Calculated properties

At the DD-PBE0 on HSE06 geometries level, the Ti_Hf-Lu_Hf associate in baddeleyite-type HfO2 (charge 0, spin 1/2, about C1 symmetry, nucleus: Hf with 7 O at 2.04 to 2.23 Å, 2.23 Å from the atom with the most spin) shows a local spin population from Voronoi analysis of -0.010 electrons.